First-principles data

compound	symmetry	theory	static εr
ordered KSe0.5S0.5	P6_3mc, no. 186	r²SCAN+D3(BJ)-ATM	6.1
MgSc2SiN4	I-42m	r²SCAN+D3(BJ)-ATM	10.8
BiO2	C2/c, no. 15	r²SCAN	26.2
Ag3LiSSe3Ti	R3m, no. 160	PBEsol+U	14.4